{"compound": "(110) MnMoNbTa surface", "space_group": "F-43m", "system": "thickness t = 4.4 Å", "method": "HSE06 hybrid DFT", "calculated band gap [eV]": 0.00}